DFT results

formula & symmetry & case & theory & calculated energy band gap [eV] \\
\hline
MgOF & C2/m & - & r²SCAN+D3(BJ) & 4.54 \\
CdLiPTe$_4$ & I$\bar{4}$ & - & HSE12 & 1.72 \\
Ga3SbTe2 & P-3m1 & - & DFT-HSE06 & 0.00 \\
SrCaAl2Si2O8F2 & C2 & -0.75% biaxial strain in the (010) plane & evGW0@r²SCAN & 8.47 \\